First-principles data

- CuBiF$_{4}$ [No. 166], external pressure of 7.5 GPa: DFT-r2SCAN volume change -8.108 %
- GeBiGaSe$_{4}$ [No. 119], external pressure of 4 GPa: DFT-PBE volume change -6.806 %
- SnHfO2S [P4/mmm], at 4 GPa: DFT-r2SCAN volume change -2.993 %
- K$_{2}$AuAlI$_{6}$ [No. 123], external pressure of 2 GPa: DFT-PBE volume change -7.816 %
- LaScNiO$_{4}$ [No. 107], external pressure of 4 GPa: DFT-PBEsol volume change -2.296 %
- GeBi$_{2}$S$_{2}$Te$_{2}$ [No. 119], external pressure of 4 GPa: DFT-r2SCAN volume change -6.697 %
- Hf$_{2}$Ti$_{2}$C$_{3}$N [No. 160], external pressure of 3 GPa: DFT-PBE volume change -1.192 %
- AlB$_{3}$N$_{4}$ [No. 187], external pressure of 6 GPa: r2SCAN+D3(BJ) volume change -11.51 %
- ZrTi$_{5}$ [No. 187], external pressure of 5 GPa: DFT-PBEsol volume change -3.974 %
- Nb$_{3}$CS$_{2}$ [No. 164], external pressure of 9 GPa: DFT-PBEsol volume change -4.132 %
- Zr$_{2}$WMoS$_{8}$ [No. 156], external pressure of 2 GPa: PBE+D3(BJ) volume change -3.871 %
- LuBiAl$_{2}$O$_{6}$ [No. 123], external pressure of 10 GPa: DFT-PBE volume change -4.490 %
- Rb4CuPBr3 [P-6m2], at 2 GPa: DFT-PBE volume change -12.16 %
- AlB$_{2}$N$_{2}$P [No. 187], external pressure of 3 GPa: PBE+D3(BJ) volume change -8.162 %
- Os [P63/mmc], at 4 GPa: DFT-PBE volume change -0.959 %
- MoReS$_{4}$ [No. 187], external pressure of 4 GPa: PBE+D3(BJ) volume change -5.830 %